Calculated properties

When cubic CsBaSr2 (space group Fm-3m) is calculated with r2SCAN+rVV10, the formation energy is 0.18 eV/atom.
When cubic ZrB12 (space group Fm-3m) is calculated with r²SCAN, the formation energy is -0.23 eV/atom.
When MnIr4Ga6Ge2 (space group I4122) is calculated with r²SCAN, the formation energy is -0.33 eV/atom.
When cubic CaTh3P4 (space group Pm-3m) is calculated with r²SCAN, the formation energy is -1.70 eV/atom.
We ran r²SCAN on Mg2Hf2PdCdB6 (space group P3m1) and found that its formation energy is -0.63 eV/atom.
When CuZnS2 (space group R3m) is calculated with r²SCAN, the formation energy is -0.61 eV/atom.
We ran r²SCAN on rhombohedral CoPtO2 (space group R-3m) and found that its formation energy is -1.08 eV/atom.
We ran r²SCAN on orthorhombic PdSe2 (space group Pbca) and found that its formation energy is -0.33 eV/atom.
When ZnIn2SnO6 (space group R3) is calculated with r²SCAN, the formation energy is -1.77 eV/atom.
When orthorhombic FeVO3 (space group Pna21) is calculated with r2SCAN+U, the formation energy is -2.03 eV/atom.
We ran r2SCAN+rVV10 on tetragonal Mg3Se4 (space group P-421m) and found that its formation energy is -1.15 eV/atom.
We ran r2SCAN+U on trigonal Ni2Cr2Ti2O9 (space group P-3c1) and found that its formation energy is -2.41 eV/atom.
When Ga2O (space group P-3m1) is calculated with r²SCAN, the formation energy is -0.64 eV/atom. Experiment gives Ga2O (phase not stated) a formation enthalpy of -85 kcal/mol (298 K).
We ran r²SCAN on α-RuP4 and found that its formation energy is -0.51 eV/atom.
We ran r²SCAN on Re3Cu3As4 (space group R-3) and found that its formation energy is 0.03 eV/atom.
When ReB3 (space group P-6m2) is calculated with r²SCAN, the formation energy is -0.30 eV/atom.